Simulation summary

With DFT (r2SCAN), we obtain for BaMg2Pd2Ga2 (R-3m, rhombohedral) a states at the Fermi level per eV per atom of its element (Ba 5d) of 0.75, a states at the Fermi level per eV per atom of its element (Pd 4d) of 0.29, a states at the Fermi level per eV per atom of its element (Ga 4s) of 0.046 and a states at the Fermi level per eV per atom of its element (Ga 4p) of 0.94.

Calculations on MgPdAuGa (F-43m, cubic) with DFT (r2SCAN) yield a states at the Fermi level per eV per atom of its element (Pd 4d) of 0.22, a states at the Fermi level per eV per atom of its element (Au 5d) of 0.080, a states at the Fermi level per eV per atom of its element (Ga 4s) of 0.11 and a states at the Fermi level per eV per atom of its element (Ga 4p) of 0.46.

Calculations on W3MnB3 (Cmcm, orthorhombic) with DFT (r2SCAN) yield a states at the Fermi level per eV per atom of its element (W 5d) of 0.50, a states at the Fermi level per eV per atom of its element (Mn 3d) of 0.97 and a states at the Fermi level per eV per atom of its element (B 2p) of 0.085.

With DFT (r2SCAN), we obtain for Mg9Ni4In11 (Cmmm, orthorhombic) a states at the Fermi level per eV per atom of its element (Ni 3d) of 0.47, a states at the Fermi level per eV per atom of its element (In 5s) of 0.13 and a states at the Fermi level per eV per atom of its element (In 5p) of 0.32.

Calculations on Y4Pt3Si (Pmm2) with DFT (r2SCAN) yield a states at the Fermi level per eV per atom of its element (Y 4d) of 0.72, a states at the Fermi level per eV per atom of its element (Pt 5d) of 0.13 and a states at the Fermi level per eV per atom of its element (Si 3p) of 0.48.

With DFT (r2SCAN), we obtain for ZrTiCS (P-3m1, trigonal) a states at the Fermi level per eV per atom of its element (Zr 4d) of 0.23, a states at the Fermi level per eV per atom of its element (Ti 3d) of 0.44, a states at the Fermi level per eV per atom of its element (C 2p) of 0.025 and a states at the Fermi level per eV per atom of its element (S 3p) of 0.030.

Calculations on Y3Co2In3 (Amm2, orthorhombic) with DFT (r2SCAN) yield a states at the Fermi level per eV per atom of its element (Y 4d) of 0.58, a states at the Fermi level per eV per atom of its element (Co 3d) of 0.56, a states at the Fermi level per eV per atom of its element (In 5s) of 0.030 and a states at the Fermi level per eV per atom of its element (In 5p) of 0.47.

With DFT (r2SCAN), we obtain for Y6Mg23Te (Fm-3m, cubic) a states at the Fermi level per eV per atom of its element (Y 4d) of 1.37, a states at the Fermi level per eV per atom of its element (Te 5s) of 0.016 and a states at the Fermi level per eV per atom of its element (Te 5p) of 0.046.

With DFT (r2SCAN), we obtain for CaAl (I4/mmm) a states at the Fermi level per eV per atom of its element (Ca 3d) of 0.39 and a states at the Fermi level per eV per atom of its element (Al 3p) of 0.57.

With DFT (r2SCAN), we obtain for La2Pt4Zn5 (Fmmm, orthorhombic) a states at the Fermi level per eV per atom of its element (La 5d) of 0.74, a states at the Fermi level per eV per atom of its element (La 4f) of 0.071, a states at the Fermi level per eV per atom of its element (Pt 5d) of 0.14 and a states at the Fermi level per eV per atom of its element (Zn 3d) of 0.009.

With DFT (r2SCAN), we obtain for Sr2Cu3 (Cmcm, orthorhombic) a states at the Fermi level per eV per atom of its element (Sr 4d) of 0.56 and a states at the Fermi level per eV per atom of its element (Cu 3d) of 0.062.

Calculations on Sr2NbO4 (I4/mmm) with DFT (r2SCAN) yield a states at the Fermi level per eV per atom of its element (Sr 4d) of 0.064, a states at the Fermi level per eV per atom of its element (Nb 4d) of 1.22 and a states at the Fermi level per eV per atom of its element (O 2p) of 0.068.

Calculations on Y2IrCu3Ga4 (P-4m2, tetragonal) with DFT (r2SCAN) yield a states at the Fermi level per eV per atom of its element (Y 4d) of 0.76, a states at the Fermi level per eV per atom of its element (Ir 5d) of 0.76, a states at the Fermi level per eV per atom of its element (Cu 3d) of 0.13, a states at the Fermi level per eV per atom of its element (Ga 4s) of 0.032 and a states at the Fermi level per eV per atom of its element (Ga 4p) of 0.36.

Calculations on VAs (vanadium arsenide) (Cmcm, orthorhombic) with DFT (r2SCAN) yield a states at the Fermi level per eV per atom of its element (V 3d) of 0.47, a states at the Fermi level per eV per atom of its element (As 4s) of 0.006 and a states at the Fermi level per eV per atom of its element (As 4p) of 0.094.

With DFT (r2SCAN), we obtain for TmNi4P2 (P42/mnm, tetragonal) a states at the Fermi level per eV per atom of its element (Tm 5d) of 0.50, a states at the Fermi level per eV per atom of its element (Ni 3d) of 0.81 and a states at the Fermi level per eV per atom of its element (P 3p) of 0.38.

With DFT (r2SCAN), we obtain for NiAuIn2 (P-3m1) a states at the Fermi level per eV per atom of its element (Ni 3d) of 0.41, a states at the Fermi level per eV per atom of its element (Au 5d) of 0.061, a states at the Fermi level per eV per atom of its element (In 5s) of 0.078 and a states at the Fermi level per eV per atom of its element (In 5p) of 0.42.